Calculated properties

Compound; Space group; Case; Method; Remark; Result
ordered Cd0.25Zn0.75S0.75Se0.25; P3m1, no. 156; -; PBE0@PBE; -; computed direct band gap 3.210 eV
ZnSnO3; R3c, no. 161; -0.75% [0001] uniaxial strain; DFT-PBE; -; "E(ε) − E(0) 0.432 meV/atom; uniaxial stress (tension positive) -1.344 GPa"
TiSnSe4; -; sheet; rSCAN; -; work function φ 6.01 eV
MgN2; I4/mmm, no. 139; -; DFT (r2SCAN); -; "density of states within about 0.2 eV of the Fermi energy 0.509 states/eV per atom; ⟨vF⟩ 4.292 10⁵ m/s"
TaW2Mo2C5; P3m1, no. 156; [1-100], [0001] shear strain component = +1.5%; MACE-MPA-0 (machine-learned potential); -; "E(ε) − E(0) 0.929 meV/atom; tangential stress 1.887 GPa"
Ca4Te3Se; Pm-3m; -; DFT-PBEsol; -; B0 43 GPa
α-BeCl2; -; -; DFT (LDA); -; CBM effective mass 0.37 m_0
ZrPtS4; P-1, no. 2; -; rev-vdW-DF2; doubtful: it includes the strain energy of another functional's geometry; formation energy -1.04 eV/atom